* gas-phase dissociative ionization e⁻ + HfEt(NMe2)2 → HfEt(NMe2) + NMe2⁺ (rearranged) + 2 e⁻: PBE0-D3(BJ)//ωB97X-D3(BJ) (remark: not checked against measurements; the spin-orbit correction may lower a closed shell slightly too much) E_th (thermochemical, 0 K) 9.77 eV
* gas-phase ligand exchange Al(CH3CH(CH3)O)(CH3)2 + SiCl(CH3)3 → Al(CH3)2Cl + Si(CH3)3(OCH(CH3)2): PBE0-D3(BJ)//ωB97X-D3(BJ) (remark: not checked against measurements) enthalpy change of the reaction at 298 K -21.6 kJ mol⁻¹
* a-MgSiO3, one N2 molecule: PBE0-D3(BJ) on r2SCAN+rVV10 geometries (remark: not checked against measurements; a learned potential made the glass) E_sol (most stable site, vs. free gas, < 0 if bound, median of 5 cells) 0.28 eV
* amorphous In-Ga-Zn oxide (In:Ga:Zn = 2:1:2), O atom (bonded to 3 In; 3.87 Å from the defect) at an O vacancy with one H 3.5 Å away (charge -1; as H on metal; the missing O was bonded to 1 In, 1 Ga and 1 Zn; the metals nearest to the vacant site are Zn at 1.7 Å, In at 1.9 Å, In at 2.4 Å, Zn at 3.3 Å and In at 3.4 Å): HSE06 on r2SCAN geometries (remark: such values missed their lab check; a learned potential made the glass; it may ionize in a larger cell; metals trap two of the electrons, and in HSE06 such forms are almost never as stable as charge +1) ¹⁷O QCC (C_Q) -2.82 MHz
* amorphous SiO2 surface at a coverage of 4.1 Si-CH3 groups per nm², Hf atom (bonded to 4 O, and to O of the surface) of intact adsorbed Hf(OEt)4, θ = 0.34 nm⁻²: PBEsol ΔSCF on r2SCAN+rVV10 geometries (remark: not checked against measurements; one small patch, and a learned potential made the glass; less sure for a transition metal in a compound) core-level Hf 4f7/2 binding-energy shift (relative to Hf bonded to 4 O in gaseous Hf(OEt)4) -0.75 eV
* pristine α-Al2O3(0001), band of the rock of CH3 bonded to N (mixed with the antisymmetric deformation of CH3 bonded to N; the highest in wavenumber of 4 such; one mode per cell) at the reacting site after the step SiMe2(NMe2)2 → SiMe2(NMe2)* + NMe2*, computational cell 1.4 nm² in area: PBEsol (remark: not checked against measurements; other bonds also changed, which the equation doesn't show; the product may have lower forms; rough, from few k-points) integrated IR absorption intensity per cell, summed over both in-plane polarisations 5.9 km/mol
* 4H-silicon carbide, vanadium dopant on a Si site paired with a F dopant on a C site, 4H polytype, charge -1, spin 3/2, on the hexagonal site of Si and the quasi-cubic site of C, about Cs symmetry, nucleus: Si with 3 C at 1.86 to 1.93 Å, 2.77 Å from the atom with the most spin, mean of 2 alike: r2SCAN on HSE06 geometries spin-up minus spin-down electron count in the atom's Voronoi cell 0.139 electrons
* ferroelectric Pca2_1 Hf0.5Zr0.5O2(001) film sandwiched between W(110) electrodes under short-circuit conditions, 8 cation planes thick, ordered alloy, bcc W strained to fit the film, abrupt single-domain model, polarization counted from cubic fluorite, polarized from bottom to top, with one added O atom in the top electrode, one per 79 Å², neutral cell: PBEsol with a finer k-mesh on r2SCAN+rVV10 geometries (remark: not checked against measurements) defect formation energy of the additional O, from O2 at 0 K, without corrections -1.40 eV
* dissociation step *CC(CF3)O → *CF3CO + *C on the (100) facet of Ir: harmonic transition-state theory on r2SCAN+rVV10//rev-vdW-DF2 (remark: the same calculation in rev-vdW-DF2 missed its lab check on barriers) log10(k_f/s⁻¹) at 200 °C 3.7, log10(k_f/s⁻¹) at 300 °C 5.4, log10(k_f/s⁻¹) at 400 °C 6.5, log10 of the reverse rate constant in s⁻¹ at 300 °C, per site at unit coverages -3.9
* Ru (ruthenium) in P6_3/mmc, S replacing Ru at the 1/3⟨11-20⟩(0001) edge dislocation, Burgers vector b = 1/3⟨11-20⟩, dislocation line ∥ ⟨1-100⟩, glide plane (0001), defect spacing along the line 9.3 Å: PBEsol (remark: the same calculation in r2SCAN missed its lab check in other metals) dislocation binding energy E_b (E_b > 0 means attraction) 2.72 eV
* Si_2Ge≡Ge• dangling bond with added H, near the SiO2/relaxed Si0.5Ge0.5(001) interface, 0.6 Å from interface 2 on the Si0.5Ge0.5 side: HISS (remark: one site in one model; shallow levels aren't counted; a lower structure may be missing) charge state with the lowest formation energy at every Fermi level in the Si0.5Ge0.5 gap 0.00 e
* diamond cubic silicon, interstitial Li paired with an Au substitutional, μ_tot(q = +1) = 3 μB, μ_tot(q = 0) = 2 μB: HSE06 (remark: the spin is unsure) ΔQ (+1/0) 1.15 amu^½ Å, max. atomic displacement, +1/0 0.06 angstrom
* rhombohedral lanthanum aluminate in R-3c, Hf dopant on an Al site, charge +1, atom: Al with 6 O at 1.90 to 1.91 Å, 5.4 Å from the defect: HSE06 ΔSCF on r2SCAN geometries (remark: such values missed their lab check, which had only other elements) E_B(Al 2p) − E_B(Al 2p, perfect crystal) 0.09 eV
* Ni3Si (trinickel silicide) in Pm-3m, interstitial S, P_H2S = P_H2 = 1 bar, solid solution only, compounds not considered: r2SCAN+rVV10 on rescaled r2SCAN geometries (remark: not checked against measurements; the small cell strains the interstitial, raising its energy) log10 of the equilibrium concentration of dissolved S in atoms per host atom at 100 °C -60.6, log10 of the equilibrium concentration of dissolved S in atoms per host atom at 400 °C -34.6, log10 of the equilibrium concentration of dissolved S in atoms per host atom at 800 °C -22.4
* alpha-calcium fluoride, Au dopant on a Ca site: r²SCAN closest gold–fluorine distance, charge state +3 1.95 angstrom, distance of the Au atom from the lattice site, charge +3 0.01 angstrom, closest gold–fluorine distance, charge state 0 2.19 angstrom, distance of the Au atom from the lattice site, charge 0 0.00 angstrom, closest gold–fluorine distance, charge state -3 2.81 angstrom, distance of the Au atom from the lattice site, charge -3 1.18 angstrom
* reaction 1/2 [ScCl3]2(g) + 5/4 Si2H6(g) → ScSi(s) + 3/2 SiCl2(g) + 15/4 H2(g): optB88-vdW//rev-vdW-DF2 (remark: this method missed its lab check, putting depositions too far uphill) reaction energy (electronic) 3.19 eV, reaction Gibbs energy at 200 °C with all gaseous species at partial pressures of 1 bar 1.10 eV, reaction Gibbs energy at 300 °C with all gaseous species at partial pressures of 1 bar 0.71 eV, reaction Gibbs energy at 400 °C with all gaseous species at partial pressures of 1 bar 0.32 eV
* reaction MoO2(acac)2* → MoO2(acac)* + acac* on Mo(110) precovered with 9.1 NH per nm², 1.75 nm² cell, acac: acetylacetonate: rev-vdW-DF2 (remark: this method missed its lab check on clean surfaces' barriers; the layer has a lower arrangement that the search missed; the barrier may be too high, as the path starts above the reactants' lowest state; the layer rearranges into a higher form than its reference, and a lower one may exist; only an estimate, as no saddle converged) coverage-induced shift of the transition-state energy from its clean-surface value, both relative to the gas phase 3.51 eV
* zinc blende gallium arsenide in F-43m, interstitial Pt, charge +1, spin 1/2, about C1 symmetry, nucleus: Ga with 3 As at 2.40 to 2.57 Å and 1 Pt at 2.43 Å, 3.0 Å from the atom with the most spin: PBEsol on HSE06 geometries (remark: the isotropic part lacks core polarization) gallium-69 contact hyperfine constant 55.9 MHz, ⁶⁹Ga anisotropic hyperfine parameter b (A∥ = a + 2b) 4.00 MHz
* W substituting for Si at the coincidence interface of Si-terminated CoSi2(111) with two sheets of graphene, one solute atom per 1.10 nm², matched at 3:7 surface cells, rotated by 10.9°, graphene strained by 0.1% and 0.1%: rev-vdW-DF2 (remark: the same calculation in r2SCAN missed its lab check; an idealized interface, with no sites tried inside the graphene) ΔW_sep per solute atom (Rice-Wang), solute on the CoSi2 fracture surface, negative for embrittlement -0.01 eV
* Zr(CH3C(CH2)CH3)Cl3* -> ZrCl3* + CH3C(CH2)CH3* on D023-ZrAl3(110), Al terminated: rev-vdW-DF2 (remark: this method puts whole depositions too far uphill) energy change of the surface reaction, each species adsorbed on its own 0.47 eV
* Al(N,N'-diisopropylacetamidinate)I2 adsorbed on Al-terminated Ni2Al3(10-11), iPr-amd: N,N'-diisopropylacetamidinate: RPBE//rev-vdW-DF2 (remark: the same calculation in rev-vdW-DF2 missed its lab check; some starts fell apart, so it may be short-lived) adsorption energy E_ads (negative = bound) 0.28 eV, energy of formation from Al(s), CH4(g), NH3(g), HI(g) and H2(g) 5.47 eV
* wurtzite AlN in P63mc, Si on Al's site next to a vacancy of Al, charge -1, spin 1/2, about C1 symmetry, nucleus: N with 3 Al at 1.87 to 1.88 Å, with the most spin: HSE06 ¹⁴N HFC principal value A_ii (lowest in magnitude) -7.97 MHz, ¹⁴N A-tensor eigenvalue of intermediate magnitude -8.09 MHz, largest-magnitude principal value of the ¹⁴N hyperfine tensor 104 MHz, core spin-polarisation contribution to the ¹⁴N Fermi contact term -37.0 MHz
* monolayer WS2 on a polar monolayer of α-In2Se3-type Ga2S3, 2×2 on √3×√3 cells, rotated by 30°, the polar layer strained to fit, the polar layer's dipole away from WS2, which lies on its sixfold side: rev-vdW-DF2 (remark: not checked against measurements; this method probably binds layers somewhat too strongly) interlayer binding energy 16.03 meV/Å²
* interstitial O near the SiO2/Si(110) interface, 0.5 Å into the Si from interface 2, bonded to 2 Si at charge 0: HSE06 (remark: one site in one model; shallow levels aren't counted) stable charge q for E_V ≤ E_F ≤ E_C of Si 0.00 e
* H interstitial near the interface between HfO2 and In-terminated InAs(001), 1.3 Å into the InAs from interface 1, the upper cation-terminated (001) face of InAs against HfO2, bonded to 1 O at charge +1, bonded to 1 O at charge -1: TASK (remark: one site in one model; one charge is only metastable; the H stays a proton, with its electrons on the stack's own atoms; its depth differs with its charge; the same calculation in HSE06 missed its lab check) E(+1/-1) − E_V, with E_V of InAs 0.96 eV, E(0/-1) − E_V, with E_V of InAs -0.57 eV
* HfZrO4 (HZO) in Pc, Ti dopant on a Hf site paired with an Al dopant on a Hf site, ferroelectric orthorhombic phase with alternating (001) planes of Hf and Zr, q = 0, S = 1/2, near-C1 symmetry: PBEsol on HSE06 geometries (remark: a lower, rearranged state exists) spin population summed over all Al atoms -0.01 electrons, spin population summed over all Hf atoms 0.00 electrons, spin population summed over all O atoms 1.02 electrons, spin population summed over all Ti atoms 0.00 electrons, spin population summed over all Zr atoms -0.01 electrons
* Sn_Si defect 5.1 Å beneath the Si/Ti-terminated (0001) surface of Ti5Si3: rev-vdW-DF2 (remark: this method missed its lab check on pure metals) formation energy of substitutional Sn on the Si site (relative to bulk solid α-Sn and Si) 1.46 eV
* PtAl2 (platinum dialuminide) in Fm-3m, interstitial S, ground-state site, S displaces host Pt from its site, 8-fold Al coordination, ejected Pt off the lattice, S from gaseous S2: r2SCAN+rVV10 on rescaled r2SCAN geometries (remark: not checked against measurements; the lowest interstitial has a host atom off its site, which may take a high barrier to reach; in the undisturbed crystal it would dissolve less, bind to vacancies much more strongly and perhaps move faster) solution energy without ZPE correction -1.01 eV, solution energy E_sol with r²SCAN ZPE -1.00 eV
* Cr/Ni(100) (single adatom): transition-state theory on r2SCAN+rVV10 with RPBE's prefactor (remark: this method missed its lab check on barriers) adatom hop rate per path along the easy diffusion direction at 25 °C 470000 s⁻¹, adatom hop rate per path along the easy diffusion direction at 100 °C 1.1e+07 s⁻¹, adatom hop rate per path along the easy diffusion direction at 250 °C 4e+08 s⁻¹, adatom hop rate per path along the easy diffusion direction at 400 °C 2.9e+09 s⁻¹
* hexagonal gallium nitride, N-site vacancy paired with a B dopant on a Ga site, μ_tot(q = +3) = 0 μB, μ_tot(q = +2) = 1 μB: r²SCAN (remark: one charge is never the lowest (negative U); such values missed their lab check) relaxation energy in charge state +3, from the equilibrium geometry of charge state +2 0.88 eV, HR factor, q = +3, starting at the q = +2 geometry 40, effective phonon energy ħΩ in charge state +3, along the +3/+2 configuration coordinate 19 meV, relaxation energy in charge state +2, from the equilibrium geometry of charge state +3 0.98 eV, HR factor, q = +2, starting at the q = +3 geometry 42, effective phonon energy ħΩ in charge state +2, along the +3/+2 configuration coordinate 21 meV
* N replacing O, plus added H, near the interface of an amorphous HfO2 layer on amorphous In2O3, 5.5 Å into the a-In2O3 from interface 1: r²SCAN (remark: one site in one model; shallow levels aren't counted; the passivant doesn't stay bonded at the defect; includes a wider rearrangement of the stack; a more oxidized form may be more stable) charge state stable throughout the band gap of amorphous In2O3 6 e
* Ge(100)-(2×1), with one SH and one H on each dimer, and every SH on the same side of the row, recoil ejection of H from the surface, kick along the outward normal to the H atom, which has 1 H-Ge bond to the surface and lies 0.89 Å below the highest atom, 1.28 nm² cell at 0 K: r2SCAN+rVV10 on r2SCAN geometries (remark: the same calculation in r2SCAN missed its lab check on differences between elements' cohesive energies) unrelaxed binding energy of H (cost of removal as a neutral atom, all atoms fixed) 3.17 eV